Computed values

[DFT (PBEsol)] Am2CoAl4Ge2 (space group I4/mmm): PBEsol band gap excluding f states (at the Hubbard-I valence) = 0.0 eV
[DFT (PBEsol)] Gd3AlO6 (gadolinium aluminum oxide) (space group Cmc21): PBEsol band gap excluding f states (at the Hubbard-I valence) = 4.1 eV